DFT results

Crystal & System & Method & Remark & avg. distance from Ga to its 3 NNs [angstrom] \\
\hline
Bi2GaSbS6 & sheet & DFT (PBEsol) & doubtful & 2.358 \\